Formula, Case, Theory, Average nearest-neighbor distance ⟨dNN⟩ [Å], out-of-plane distance between the outermost atoms [Å], Cell length a [Å], Unit-cell edge length b [Å], Mean distance d_avg of the 3 nearest atoms from the O site [Å]
HfVO4, isolated sheet, GGA-PBEsol, 1.966, 1.940, 3.088, 5.257, 2.011